DFT results

ZrSn2GeO8 (space group Pm) | HSE06 hybrid DFT (remark: doubtful: it includes the strain energy of another functional's geometry) | ΔH_mix relative to Sn3GeO8 (P2/m) and Zr3GeO8 (P2/m): 4.351 meV atom⁻¹
Zr2SnGeO8 (space group P2/m) | WC (remark: doubtful: it includes the strain energy of another functional's geometry) | ΔH_mix relative to Sn3GeO8 (P2/m) and Zr3GeO8 (P2/m): 8.485 meV atom⁻¹